Computed values

r²SCAN predicts that Cl3Cs2ISn (space group I4mm) (remark: doubtful: two programs disagree under PBEsol) has a relative permittivity ε_r (electronic contribution, averaged over directions) of 3.602 and an isotropically averaged refractive index n(λ → ∞) of 1.898.
r²SCAN gives BeSe2 (space group Pa-3) (remark: doubtful) a relative permittivity ε_r (electronic contribution, averaged over directions) of 10.68 and an isotropically averaged refractive index n(λ → ∞) of 3.267.
SG4 gives BrCl3Fr6H2 (space group Cm) a relative permittivity ε_r (electronic contribution, averaged over directions) of 2.773 and an isotropically averaged refractive index n(λ → ∞) of 1.665.
r2SCAN+D3(BJ) gives Al2O11Si2Sn2 (space group P-1) a relative permittivity ε_r (electronic contribution, averaged over directions) of 2.759 and an isotropically averaged refractive index n(λ → ∞) of 1.661.